Crystal  Symmetry  Case  Theory  Magnetic moment [μB per atom]
Ni5Fe4Y2La  #5  -  r²SCAN  0.92
SnZnCo  -  (100) film, around 10 Å in thickness, indices relative to the ordered structure's axes, outermost Co exchanged for Mn  PBEsol  0.46